{"compound": "8-formula-unit perovskite SrZrO3 cell containing 2 Bi in place of Sr and 1 vacant Sr site", "system": "configuration: lowest-energy found, stress: none, space group: Pm", "method": "PBEsol", "remark": "not checked against measurements", "lowest zone-center optical phonon (39-atom cell, no LO-TO splitting) [cm-1]": 51, "highest zone-center optical phonon (39-atom cell, no LO-TO splitting) [cm-1]": 787}
{"compound": "perovskite BaTiO3:Nb,N (1 Nb_Ti + 1 N_O per 8 f.u.)", "system": "lowest-energy arrangement identified, zero stress, space group Cm (No. 8)", "method": "PBEsol", "remark": "not checked against measurements", "lowest zone-center optical phonon (40-atom cell, no LO-TO splitting) [cm-1]": 94, "highest zone-center optical phonon (40-atom cell, no LO-TO splitting) [cm-1]": 874}
{"compound": "perovskite CaTiO3 with 1 Zn and 2 Nb both substituting for Ti per 8 formula units", "system": "energetically preferred among sampled configurations, mechanically free, P1 structure", "method": "PBEsol", "remark": "not checked against measurements", "lowest zone-center optical phonon (40-atom cell, no LO-TO splitting) [cm-1]": 58, "highest zone-center optical phonon (40-atom cell, no LO-TO splitting) [cm-1]": 802}
{"compound": "rutile TiO2 with 4 Ti replaced by P, plus 1 Ti vacancy, per 16 formula units", "system": "energetically preferred among sampled configurations, mechanically free, P1 structure", "method": "PBEsol", "remark": "not checked against measurements; the rutile cell can't hold a distortion that may lower it", "lowest zone-center optical phonon (47-atom cell, no LO-TO splitting) [cm-1]": 78, "highest zone-center optical phonon (47-atom cell, no LO-TO splitting) [cm-1]": 1114}
{"compound": "perovskite SrTiO3:Ca,Zr (4 Ca_Sr + 4 Zr_Ti per 8 f.u.)", "system": "one SQS supercell relaxed to zero stress, P1 symmetry", "method": "PBEsol", "remark": "not checked against measurements", "lowest zone-center optical phonon (40-atom cell, no LO-TO splitting) [cm-1]": 73, "highest zone-center optical phonon (40-atom cell, no LO-TO splitting) [cm-1]": 793}
{"compound": "Ruddlesden-Popper Sr4Ti3O10", "system": "(001) film clamped to the lattice of LaNiO3, space group Cmce", "method": "PBEsol", "remark": "not checked against measurements; the Ruddlesden-Popper cell can't hold tilts that may lower it", "lowest zone-center optical phonon (34-atom cell, no LO-TO splitting) [cm-1]": 75, "highest zone-center optical phonon (34-atom cell, no LO-TO splitting) [cm-1]": 858}
{"compound": "rock-salt SrO with 4 Be for Sr in 16 formula units", "system": "one quasi-random cell, stress-free, space group P1", "method": "PBEsol", "remark": "not checked against measurements", "lowest zone-center optical phonon (32-atom cell, no LO-TO splitting) [cm-1]": 55, "highest zone-center optical phonon (32-atom cell, no LO-TO splitting) [cm-1]": 962}
{"compound": "(Al, Mo) co-doped rutile TiO2 with 2 Al and 1 Mo on Ti sites in 8 formula units", "system": "energetically preferred among sampled configurations, mechanically free, C2 structure", "method": "PBEsol", "remark": "not checked against measurements; functionals give different space groups", "lowest zone-center optical phonon (24-atom cell, no LO-TO splitting) [cm-1]": 34, "highest zone-center optical phonon (24-atom cell, no LO-TO splitting) [cm-1]": 852}
{"compound": "(110) SrTiO3/CaTiO3 perovskite SL", "system": "1 and 3 cation planes in turn, stress-free, space group Pcc2", "method": "PBEsol", "remark": "not checked against measurements", "lowest zone-center optical phonon (80-atom cell, no LO-TO splitting) [cm-1]": 74, "highest zone-center optical phonon (80-atom cell, no LO-TO splitting) [cm-1]": 810}
{"compound": "perovskite BaTiO3:Na,F (1 Na_Ba + 1 F_O per 8 f.u.)", "system": "energetically preferred among sampled configurations, mechanically free, P1 structure", "method": "PBEsol", "remark": "not checked against measurements; functionals give different space groups", "lowest zone-center optical phonon (40-atom cell, no LO-TO splitting) [cm-1]": 49, "highest zone-center optical phonon (40-atom cell, no LO-TO splitting) [cm-1]": 794}
{"compound": "In/Ta co-substituted anatase TiO2 with 1 In and 1 Ta on the Ti sublattice per 16 f.u.", "system": "configuration: lowest-energy found, stress: none, space group: Pm", "method": "PBEsol", "remark": "not checked against measurements", "lowest zone-center optical phonon (48-atom cell, no LO-TO splitting) [cm-1]": 53, "highest zone-center optical phonon (48-atom cell, no LO-TO splitting) [cm-1]": 871}
{"compound": "a (110) superlattice of perovskite BaTiO3 and BaSnO3", "system": "2 and 2 cation planes in turn, stress-free, space group Pma2", "method": "PBEsol", "remark": "not checked against measurements", "lowest zone-center optical phonon (40-atom cell, no LO-TO splitting) [cm-1]": 76, "highest zone-center optical phonon (40-atom cell, no LO-TO splitting) [cm-1]": 761}